Calculations on splitting of chemisorbed PH$_{2}$ into adsorbed PH and a hydrogen adatom on Si-terminated MoSi$_{2}$(112) with the tetragonal structure with optB88-vdW//rev-vdW-DF2 (remark: not checked against measurements) yield a reaction energy (each species adsorbed separately) of -0.43 eV.